Crystal, Symmetry, Method, Result
triclinic C9H11Cl3N2O5, "P-1, no. 2", HSE, theoretical direct gap Eg^dir 3.83 eV; theoretical band gap with SOC 3.83 eV
monoclinic SnSc6Ge2Te3, "C2/m, no. 12", r²SCAN, imaginary dielectric function ε2 (interband only) at 0.5 eV 8.1; imaginary dielectric function ε2 (interband only) at 0.75 eV 11; imaginary dielectric function ε2 (interband only) at 1 eV 17; imaginary dielectric function ε2 (interband only) at 1.25 eV 18; imaginary dielectric function ε2 (interband only) at 1.5 eV 19; imaginary dielectric function ε2 (interband only) at 2 eV 14
triclinic Y2S6O21, "P-1, no. 2", r²SCAN, hole mass 6° off [110] 24 mₑ
cubic AlMgSc2, "Fm-3m, no. 225", r²SCAN, imaginary dielectric function ε2 (interband only) at 3 eV 11; imaginary dielectric function ε2 (interband only) at 5 eV 7.1
orthorhombic ZnGeN2, -, r²SCAN, electron effective mass along the c axis 0.19 mₑ; conduction-band effective mass along a 0.21 mₑ; electron effective mass along [010] 0.22 mₑ
tetragonal GaRh2SrGe, "P4/nmm, no. 129", r²SCAN, reflectivity at 450 nm 52 %; reflectivity at 550 nm 55 %; reflectivity at 633 nm 57 %; reflectivity at 650 nm 59 %
monoclinic YbO2H, -, r²SCAN, separation of the two highest valence bands in the VBM spin channel 0.00 eV
monoclinic AsP3O9, "Cc, no. 9", r²SCAN, volume per atom 13 Å³/atom
monoclinic K6H2I3Br, "C2/m, no. 12", r²SCAN+rVV10, ⟨q_Bader⟩(K) 0.82 e; ⟨q_Bader⟩(H) -0.80 e; ⟨q_Bader⟩(I) -0.82 e; ⟨q_Bader⟩(Br) -0.84 e
monoclinic PdNi2Se6, "C2/m, no. 12", r²SCAN+rVV10, volume per atom 19 Å³/atom
monoclinic Sn5O6, "P2_1/c, no. 14", r²SCAN+rVV10 shifted to the HSE06 gap, long-wavelength refractive index 2.42; electronic dielectric constant 5.84; refractive index at 589 nm 2.66; long-wavelength refractive-index anisotropy 0.136; birefringence Δn at 589 nm 0.269; direct optical absorption onset E_onset at 1 μm⁻¹ 2.37 eV
NiPSe, P21/c, r²SCAN, DOS at the Fermi level 0.52 per eV per atom